formula, system, method, total net spin on gallium atoms [electrons], total net spin on nitrogen atoms [electrons], total net spin on scandium atoms [electrons]
GaN, "pair made of a N vacancy and a Sc substitutional on Ga, spin-1/2 center with charge +2, near-Cs symmetry", PBEsol on HSE06 geometries, 0.46, 0.35, 0.18